DFT results

Formula, Symmetry, Functional, Result
AgAu₂Zn₈, Immm, r2SCAN, states at Fermi level with spin-orbit coupling 0.22 per eV per atom
La₅Si₂Te, I4/mcm, r2SCAN, states at Fermi level with spin-orbit coupling 0.68 per eV per atom
tetragonal pentatantalum trisilicide, -, r2SCAN, states at Fermi level with spin-orbit coupling 0.33 per eV per atom; cohesive energy with spin-orbit coupling 7.07 eV/atom
Ta₄Nb₅Mo, P4/mmm, r2SCAN, states at Fermi level with spin-orbit coupling 1.23 per eV per atom